The (101) surface of Pd2Ge in I4/mmm (13.3 Å film) was studied in r²SCAN+rVV10, where its E$_{vac}$ − E$_F$ equals 4.6 eV.
The (110) surface plane of monoclinic Ba$_2$Ir$_3$O$_8$ in C2/m, #12 (thickness t = 5.6 Å) was studied in DFT (LDA), where its E$_{vac}$ − E$_F$ equals 3.2 eV.
Within DFT-HSE06, the (001) surface of Se in Cmcm (11.3 Å film) is found to have an E$_{vac}$ − E$_F$ of 4.8 eV. Experimentally, Se (grey, P3121) has a work function of 5.9 eV.
The (010) surface plane of monoclinic Y$_2$RhSi$_2$ in C2/m, #12 (thickness t = 6.3 Å) was studied in DFT-r2SCAN, where its E$_{vac}$ − E$_F$ equals 3.7 eV.
The (11$\bar{2}$0) surface plane of hexagonal ThCd$_2$ in P6/mmm, #191 (thickness t = 5.0 Å) was studied in r²SCAN+D3(BJ)-ATM, where its E$_{vac}$ − E$_F$ equals 3.9 eV.
The (101) surface plane of tetragonal AuCuIn$_4$ in P4/mmm, #123 (thickness t = 7.4 Å) was studied in DFT-r2SCAN, where its E$_{vac}$ − E$_F$ equals 4.0 eV.
The (100) surface of Ag8In3 in C2/m (9.0 Å film) was studied in DFT-PBEsol, where its E$_{vac}$ − E$_F$ equals 4.2 eV.
Within DFT-PBEsol, the (100) surface plane of tetragonal Ta$_4$MoC$_4$ in I4/m, #87 (thickness t = 13.8 Å) is found to have an E$_{vac}$ − E$_F$ of 3.7 eV.
The (001) surface plane of tetragonal Ir$_2$Rh in I4/mmm, #139 (thickness t = 11.4 Å) was studied in DFT-r2SCAN, where its E$_{vac}$ − E$_F$ equals 5.7 eV.
The (001) surface plane of tetragonal Mo$_5$Al$_3$ in I4/mcm, #140 (thickness t = 8.8 Å) was studied in DFT-r2SCAN, where its E$_{vac}$ − E$_F$ equals 4.4 eV.
Within DFT-r2SCAN, the (100) surface of Ca2Cu2Ga in Immm (8.5 Å film) is found to have an E$_{vac}$ − E$_F$ of 3.1 eV.
Within MS-PBEl, the (100) surface plane of tetragonal LaIr$_2$Ga$_2$ in P4/nmm, #129 (thickness t = 8.5 Å) is found to have an E$_{vac}$ − E$_F$ of 3.8 eV.
The (100) surface plane of tetragonal BaZn$_2$Bi$_2$ in I4/mmm, #139 (thickness t = 10.0 Å) was studied in DFT-HSE06, where its E$_{vac}$ − E$_F$ equals 3.7 eV.
Within DFT-r2SCAN, the (100) surface plane of orthorhombic VNi$_3$ in Pmmn, #59 (thickness t = 8.1 Å) is found to have an E$_{vac}$ − E$_F$ of 5.0 eV.
Within DFT-HSE06, the (110) surface plane of orthorhombic MgPdAu$_6$ in Fmmm, #69 (thickness t = 4.7 Å) (remark: doubtful) is found to have an E$_{vac}$ − E$_F$ of 5.1 eV.
The (10$\bar{1}$0) surface plane of trigonal V$_2$W in P$\bar{3}$m1, #164 (thickness t = 14.7 Å) was studied in r²SCAN+D3(BJ), where its E$_{vac}$ − E$_F$ equals 3.9 eV.
The (110) surface plane of cubic ZrRuSb in F$\bar{4}$3m, #216 (thickness t = 11.1 Å) was studied in DFT-r2SCAN, where its E$_{vac}$ − E$_F$ equals 3.9 eV.
Within DFT-HSE06, the (010) surface of TaVWSi6 in Fmm2 (11.9 Å film) is found to have an E$_{vac}$ − E$_F$ of 4.3 eV.
Within DFT-PBEsol, the (10$\bar{1}$0) surface plane of hexagonal ScAgGa in P$\bar{6}$2m, #189 (thickness t = 12.8 Å) is found to have an E$_{vac}$ − E$_F$ of 3.9 eV.
Within r²SCAN+rVV10, the (100) surface of TaCo2Al5 in I4/mmm (7.8 Å film) is found to have an E$_{vac}$ − E$_F$ of 4.7 eV.
The (010) surface plane of orthorhombic V$_3$Cu in Cmmm, #65 (thickness t = 5.8 Å) was studied in r²SCAN+D3(BJ), where its E$_{vac}$ − E$_F$ equals 4.5 eV.
The (10$\bar{1}$0) surface plane of hexagonal TiPdIn in P6$_3$/mmc, #194 (thickness t = 12.0 Å) was studied in DFT-HSE06, where its E$_{vac}$ − E$_F$ equals 4.8 eV.
The (0001) surface of MoGe2 in P6222 (9.0 Å film) was studied in DFT-HSE06, where its E$_{vac}$ − E$_F$ equals 4.2 eV.
Within TASK, the (010) surface plane of orthorhombic MoCr in Cmmm, #65 (thickness t = 8.5 Å) is found to have an E$_{vac}$ − E$_F$ of 4.2 eV.